Computed values

crystal  symmetry  theory  result
BeSiAsP  I212121  r²SCAN  hole effective mass along the a axis 0.38 m₀; hole effective mass along b 0.39 m₀; hole mass parallel to the c-axis 0.41 m₀
CdSb2O6  P-31m  r²SCAN  effective hole mass parallel to the ab plane 14 m₀; hole mass parallel to the c-axis 1.9 m₀
InRuF6  R-3  r²SCAN  effective hole mass parallel to the ab plane 12 m₀; hole mass parallel to the c-axis 30 m₀
Tl2CeCu2Se4  C2/m  r2SCAN+rVV10  hole effective mass along b 0.63 m₀; hole effective mass at 12° from [10−1] 7.8 m₀; hole effective mass at 24° from [101] 16 m₀
Fr4HgSb2  R-3m  r2SCAN+rVV10  effective hole mass parallel to the ab plane 1.1 m₀; hole mass parallel to the c-axis 1.2 m₀
ordered Cs0.5Li0.5Br  P4/nmm  r2SCAN+rVV10  effective hole mass parallel to the ab plane 0.59 m₀
RbSr(BH4)3  Pna21  r²SCAN  hole effective mass along b 3.8 m₀; hole effective mass along the a axis 4.2 m₀; hole mass parallel to the c-axis 14 m₀
CaSnO3  Imma  r²SCAN  hole mass parallel to the c-axis 1.1 m₀; hole effective mass along the a axis 2.6 m₀; hole effective mass along b 8.8 m₀
C20H22F4O6S2  C2  r2SCAN+rVV10  hole effective mass along b 16 m₀; mh at 2° to the (001) plane normal 20 m₀
YH2Cl  R-3m  r2SCAN+rVV10  effective hole mass parallel to the ab plane 0.17 m₀
CeCd(PO4)2  I-4m2  r²SCAN  effective hole mass parallel to the ab plane 3.0 m₀; hole mass parallel to the c-axis 6.9 m₀
Zn2GeF6  P-31m  r²SCAN  effective hole mass parallel to the ab plane 1.3 m₀; hole mass parallel to the c-axis 1.1 m₀
La2Cr3O12  Fddd  r²SCAN  hole effective mass along b 4.3 m₀; hole effective mass along the a axis 10 m₀; hole mass parallel to the c-axis 34 m₀
Na2Sr3PbO6  C2/m  r²SCAN  mh at 19° to the (001) plane normal 2.4 m₀; hole effective mass along b 4.4 m₀; hole eff. mass (19° from a) 6.0 m₀
Al2SnO4F2  Pnma  r²SCAN  hole mass parallel to the c-axis 1.1 m₀; hole effective mass along b 4.3 m₀; hole effective mass along the a axis 12 m₀
CsBaPaS4  I4mm  r2SCAN+rVV10  effective hole mass parallel to the ab plane 1.2 m₀; hole mass parallel to the c-axis 0.75 m₀